First-principles data

According to r²SCAN+rVV10, bis(ethylcyclopentadienyl)ruthenium adsorbed on a full inhibitor layer of hexafluoroacetylacetone (enol) (bound by Hhfac → C5HO2F6* + ½ H2; 2.8 per nm²) on clean (100) surface of TiN (1.78 nm² cell) (remark: its electronic state is in doubt) has a shortest distance from the molecule's H to an inhibitor's F of 2.47 Å, a height of the precursor's Ru above the undisturbed layer's top heavy atom of 2.6 Å and a net Bader charge of the adsorbed molecule of 0.10 e.
At the r²SCAN+rVV10 level, tetrakis(dimethylamido)hafnium adsorbed on a full inhibitor layer of CF3COOH (bound by CF3COOH + OH* → C2O2F3* + H2O; 3.4 per nm²), less one molecule per cell, on amorphous SiO2 surface with an OH density of 4.1 nm⁻² (1.45 nm² cell) (remark: one patch of a glass that a learned potential made; the slab has a lower form) shows a shortest distance from the molecule's H to an inhibitor's F of 2.39 Å, a height of the precursor's Hf above the undisturbed layer's top heavy atom of 0.0 Å and a net Bader charge of the adsorbed molecule of 0.05 e.
At the r²SCAN+rVV10 level, tetrakis(dimethylamido)hafnium adsorbed on a full inhibitor layer of hexafluoroacetylacetone (enol) (bound by Hhfac + NH2* → C5HO2F6* + NH3; 1.7 per nm²) on a-Si3N4 with an areal density of 4.3 per nm² for NH2 and 4.3 per nm² for NH (1.16 nm² cell) (remark: one patch of a glass that a learned potential made; the slab has a lower form) shows a shortest distance from the molecule's H to an inhibitor's F of 2.47 Å, a height of the precursor's Hf above the undisturbed layer's top heavy atom of 1.3 Å and a net Bader charge of the adsorbed molecule of 0.09 e.
According to r²SCAN+rVV10, tetrakis(dimethylamido)hafnium adsorbed on a full inhibitor layer of CF3COOH (bound by CF3COOH → C2O2F3* + ½ H2; 6.3 per nm²), less one molecule per cell, on clean ruthenium (0001) surface (1.57 nm² cell) (remark: the adsorbed precursor is ionized, so this holds only at about one per cell) has a shortest distance from the molecule's H to an inhibitor's F of 2.47 Å, a height of the precursor's Hf above the undisturbed layer's top heavy atom of 3.6 Å and a net Bader charge of the adsorbed molecule of 0.41 e.